[r²SCAN+U] CrHfTaO6 in P42nm: average on-site force constant of Cr = 324 N/m, average on-site force constant of Hf = 345 N/m, average on-site force constant of Ta = 456 N/m, average on-site force constant of O = 231 N/m
[r²SCAN] orthorhombic ordered Mg0.5Hg0.5S in Pmc21, no. 26: average on-site force constant of Mg = 108 N/m, average on-site force constant of Hg = 69 N/m, average on-site force constant of S = 119 N/m
[r²SCAN+U] triclinic Fe14O15 in P-1, no. 2: average on-site force constant of Fe = 160 N/m, average on-site force constant of O = 151 N/m
[r²SCAN] BaY2F8 in P4/mmm: average on-site force constant of Ba = 115 N/m, average on-site force constant of Y = 240 N/m, average on-site force constant of F = 96 N/m
[r²SCAN+rVV10] monoclinic SnSeS in C2/m, no. 12: average on-site force constant of Sn = 166 N/m, average on-site force constant of Se = 111 N/m, average on-site force constant of S = 116 N/m
[r²SCAN+U] double perovskite Ba2MnMoO6: average on-site force constant of Ba = 99 N/m, average on-site force constant of Mn = 125 N/m, average on-site force constant of Mo = 514 N/m, average on-site force constant of O = 164 N/m
[r²SCAN] TiO(SO4)·H2O in P212121: average on-site force constant of Ti = 406 N/m, average on-site force constant of H = 265 N/m, average on-site force constant of S = 1216 N/m, average on-site force constant of O = 386 N/m
[r²SCAN] tetragonal Zr3Cu in P4/mmm, no. 123: average on-site force constant of Zr = 118 N/m, average on-site force constant of Cu = 47 N/m